Calculated properties

r2SCAN on HSE06 geometries predicts that the Zr_La–F_O complex in A-La₂O₃ (charge +1, spin 1/2, on the O site with 6 La at a mean 2.73 Å, about C1 symmetry, nucleus: La with 6 O at 2.32 to 2.66 Å and 1 F at 2.76 Å, 4.08 Å from the atom with the most spin) (remark: hardly checked against measurements for such a metal; the isotropic part lacks core polarization) has a ¹³⁹La Fermi contact hyperfine coupling of 11.4 MHz and an anisotropic ¹³⁹La hyperfine coupling constant b (A∥ = a + 2b) of 0.81 MHz.